rock-salt magnesium oxide, Au(Mg), charge -1, atom: Mg with 6 O at 1.93 to 2.12 Å, 4.3 Å from the defect
functional: r2SCAN ΔSCF
remark: such values missed their lab check, which had only other elements; the frozen core may make Mg's shifts 10 to 20% too large
Mg 2p core-level binding energy shift from the defect-free crystal: -0.74 eV
initial-state term of ΔE_B(Mg 2p) (defective minus perfect crystal): -0.64 eV
final-state contribution to the Mg 2p core-level shift relative to the perfect crystal: -0.10 eV